Simulation summary

Compound; Symmetry; Theory; Average distance from Hg to its 2 nearest neighbors [Å]; Average distance from Cd to its 2 nearest neighbors [Å]
CdHgS8Sb4; C2/m; r2SCAN+D3(BJ); 2.376; 2.531